Calculations on the reaction N2H4* → 2 NH2* on Ru(0001) precovered with 1.9 (Cp) per nm² (1.59 nm² cell) with harmonic transition-state theory on r2SCAN+rVV10//rev-vdW-DF2 (remark: the same calculation in rev-vdW-DF2 missed its lab check on clean surfaces' barriers) yield a log10 k_f(200 °C) in s⁻¹ of 9.2, a log10 k_f(300 °C) in s⁻¹ of 9.9, a log10 k_f(400 °C) in s⁻¹ of 10.4 and a log10 of the backward rate constant in site⁻¹ s⁻¹ at 300 °C and unit coverages of -8.6.

With DFT-HSE06, we obtain for oxygen vacancy with incorporated nitrogen near the interface between amorphous SiO2 and the amorphous InGaZnO4 beneath it (0.3 Å into the amorphous SiO2 from interface 1) (remark: one site in one model) a net spin polarization N↑ − N↓ in charge state -1 of 0.00 μB, a shortest interatomic distance from the N atom to a bonded neighbour, Si, charge state -1 of 1.74 Å and an intrinsic atomic orbital (IAO) partial charge of N in charge state -1 of -1.17 e.

Calculations on Al-site Zr at the (111) superlattice intrinsic stacking fault in scandium trialuminide in Pm-3m (with a shift of 1/3[-1-12]) with PBEsol on r2SCAN geometries (remark: not checked against measurements) yield a segregation energy at the site closest to the fault plane (negative = bound) of -0.143 eV and a ΔE_seg (most favorable site near the fault, negative = segregation favored) of -0.211 eV.

Calculations on the recoil ejection of N from the surface of rearranged form of amorphous Si3N4 with F and NH (kick along the outward normal to the N atom, which has 3 N-Si bonds to the surface and lies 1.35 Å below the highest atom, 1.16 nm² cell at 0 K) with DFT-r2SCAN (remark: a learned potential made the glass) yield a mean length of its N-Si bonds to the surface (before the kick) of 1.73 Å, an initial Bader charge of the N recoil atom of -2.30 e and a pre-recoil average Bader net charge of the silicon atoms bonded to it of 3.07 e.